ωB97X-D3(BJ) run on the gas-phase ligand exchange PtHF5 + AlH3 → PtH2F4 + AlH2F (remark: a species has a lower, rearranged form) finished: bond length r(Pt–F) (reactant 1, reacting bond) = 1.86 Å, first-reactant Mayer bond order for the Pt–F bond that undergoes reaction = 0.86, Hirshfeld stockholder charge of the first reactant's platinum atom = 0.90 e